DFT results

LDA (VWN) predicts that AgScO2 (space group I41/amd) (remark: doubtful: the gap is so narrow that the bands may be inverted) has a hole mass (harmonic mean over directions) of 1.243 m_e.